Q: What does LDA give for Sn5GeSi3C3 (Cm, no. 8) (+2% biaxial strain in the (010) plane, other dimensions held)?
A: The calculated band gap is 0.0 eV.

Q: What does r²SCAN give for ZnPd2Cu (Fm-3m, no. 225) (+0.8% biaxial strain in the (110) plane)?
A: The volume is 14 Å³ per atom.

Task: estimate the HSE06 result for Sc3NiAu2 (P4/mmm, no. 123) (remark: doubtful: it includes the strain energy of another functional's geometry).
Answer: formation energy -0.7 eV per atom

Task: estimate the r²SCAN+D3(BJ)-ATM result for Ag2HgSnS4 (I-42m, no. 121).
Answer: hole mass (harmonic mean over directions) 0.181 m_e